First-principles data

Formula; System; Functional; Remark; E_ads of the unreacted molecule (negative = bound) [eV]; Reaction energy for the lowest-energy site found, between separated reactants and separated products [eV]; Reaction energy ΔE, separated reactants → adsorbed products (before desorption) [eV]
α-cristobalite SiO2(101) with 4.9 single silanols per nm²; "reaction O-Mn(iPr-amd)* + NH3 → O-Mn(NH2)* + HiPr-amd (co-reactant's ligand exchange; following O-H* + Mn(iPr-amd)2 → O-Mn(iPr-amd)* + HiPr-amd; the grafted Mn is bonded to one O and one OH of the surface; iPr-amd = N,N'-diisopropylacetamidinato), 1.63 nm² cell"; ωB97M-V//r2SCAN+rVV10; not checked against measurements; -0.87; 0.99; 0.03